{"compound": "Pca2₁ ZrO2 with 6.25% Ti on the cation sites", "system": "(111) thin film, in-plane biaxial strain -3%, one Zr30Ti2O64 quasirandom supercell, homogeneous ferroelectric switching along the polar/spacer layer-exchange path", "method": "r2SCAN+rVV10", "remark": "not checked against measurements; the path passes a structure below both polar states", "polarization reversal barrier [meV per formula unit]": 23.0}
{"compound": "Pca2₁ Hf0.5Zr0.5O2 with 6.25% Mg on cation sites, compensated by vacancies on 3.12% of O sites", "system": "zero stress, single Hf15Zr15Mg2O62 SQS, homogeneous polarization switching via the tetragonal phase", "method": "HSE06 on r2SCAN+rVV10 geometries", "remark": "not checked against measurements; the tetragonal structure is distorted", "polarization reversal barrier [meV per formula unit]": 33.3}
{"compound": "Pca2₁ ZrO2 with 6.25% Yb on cation sites, compensated by vacancies on 1.56% of O sites", "system": "zero stress, single Zr30Yb2O63 SQS, homogeneous polarization switching via the tetragonal phase", "method": "LDA", "remark": "not checked against measurements", "polarization reversal barrier [meV per formula unit]": 25.5, "energy of the switched state relative to the initial state, with the dopant sites unchanged [meV per formula unit]": 9.0, "c-axis spontaneous polarization, half the polarization change on switching [μC/cm2]": 50.9}
{"compound": "polar orthorhombic (Pca21) Hf0.5Zr0.5O2 with Bi on 12.5% of the cation sites and compensating vacancies on 3.12% of the O sites", "system": "stress-free, one quasi-random Hf14Zr14Bi4O62 cell, uniform polarization reversal with oxygen crossing the cation planes, through Pbcm", "method": "r2SCAN", "remark": "not checked against measurements", "polarization reversal barrier [meV per formula unit]": 175.5, "energy of the switched state relative to the initial state, with the dopant sites unchanged [meV per formula unit]": 35.5, "c-axis spontaneous polarization, half the polarization change on switching [μC/cm2]": 72.1}
{"compound": "wurtzite-type AlN with boron substituted on 16.7% of the cation sites", "system": "(0001) epitaxial film, -2% biaxial strain, alloy modeled by one Al40B8N48 SQS, polarization reversal of 48 formula units along the lowest path found without constraints", "method": "r2SCAN", "remark": "not checked against measurements", "polarization reversal barrier [meV per formula unit]": 82.7}
{"compound": "Pca2_1 ZrO2:(La,Y) with 3.12% La and 3.12% Y on the cation sublattice and 1.56% charge-compensating V_O on the O sublattice", "system": "zero stress, single Zr30LaYO63 SQS, homogeneous polarization switching via the tetragonal phase", "method": "HSE06 on r2SCAN+rVV10 geometries", "remark": "not checked against measurements", "polarization reversal barrier [meV per formula unit]": 33.5}
{"compound": "Pca2₁ Hf0.5Zr0.5O2 with 6.25% La on cation sites, compensated by vacancies on 1.56% of O sites", "system": "(111) epitaxial film, +1% biaxial strain, alloy modeled by one Hf15Zr15La2O63 SQS, polarization reversal of 32 formula units along the lowest path found without constraints", "method": "r2SCAN+rVV10", "remark": "not checked against measurements; may be too low", "polarization reversal barrier [meV per formula unit]": 31.8}
{"compound": "Pca2₁ ZrO2 with 3.12% Ca on cation sites, compensated by vacancies on 1.56% of O sites", "system": "(111) thin film, in-plane biaxial strain +3%, one Zr31CaO63 quasirandom supercell, homogeneous ferroelectric switching along the polar/spacer layer-exchange path", "method": "r2SCAN+rVV10", "remark": "not checked against measurements", "polarization reversal barrier [meV per formula unit]": 15.7, "energy of the switched state relative to the initial state, with the dopant sites unchanged [meV per formula unit]": 9.2, "c-axis spontaneous polarization, half the polarization change on switching [μC/cm2]": 38.9, "OOP spontaneous polarization [μC/cm2]": 21.8}
{"compound": "polar o-HfO2 co-doped with cation-site Sc (12.5%) and anion-site F (6.25%)", "system": "zero pressure, single Hf28Sc4O60F4 SQS realization, uniform (no nucleation or domain walls) switching via Pbcm with through-plane O displacement past the cations", "method": "PBEsol", "remark": "not checked against measurements", "polarization reversal barrier [meV per formula unit]": 145.7, "energy of the switched state relative to the initial state, with the dopant sites unchanged [meV per formula unit]": -0.1, "c-axis spontaneous polarization, half the polarization change on switching [μC/cm2]": 64.0}
{"compound": "Pca2₁ HfO2 with Sc on 6.25% and Ta on 6.25% of the cation sites", "system": "σ = 0, one Hf28Sc2Ta2O64 SQS supercell, coherent polarization reversal with polar/spacer layer exchange", "method": "HSE06 on r2SCAN+rVV10 geometries", "remark": "not checked against measurements; may be too low, as this method's own top may lie elsewhere", "polarization reversal barrier [meV per formula unit]": 40.4}
{"compound": "Pca2₁ Hf0.5Zr0.5O2 with Gd on 6.25% and Ta on 6.25% of the cation sites", "system": "zero stress, single Hf14Zr14Gd2Ta2O64 SQS, homogeneous polarization switching via the tetragonal phase", "method": "r2SCAN", "remark": "not checked against measurements; probably an upper bound", "polarization reversal barrier [meV per formula unit]": 52.1}
{"compound": "wurtzite-type Al0.67Sc0.33N with lanthanum substituted on 2.08% of the cation sites", "system": "no applied stress, one quasirandom Al31Sc16LaN48 supercell, lowest-energy route found for polarity inversion of 48 f.u., path unconstrained", "method": "r2SCAN", "remark": "not checked against measurements", "polarization reversal barrier [meV per formula unit]": 68.5}